Simulation summary

compound & space group & system & functional & result \\
\hline
tetragonal intermetallic Rh₄Pd₂Be₅(001) surface & I4mm, no. 107 & sites: 1 & RPA, on RPBE's structures & E_ads(N) from the RPA -0.84 eV; E_ads(O) from the RPA 0.06 eV; RPA adsorption energy difference ΔE_N* − ΔE_O* -0.90 eV \\
LaNi2Zn3 & P6/mmm & (10-10) surface, sites: 1 & RPA, on RPBE's structures & E_ads(N) from the RPA -0.67 eV \\
full-Heusler AlFeCo₂(110) surface & - & sites: 1 & RPA, on RPBE's structures & E_ads(N) from the RPA -0.41 eV \\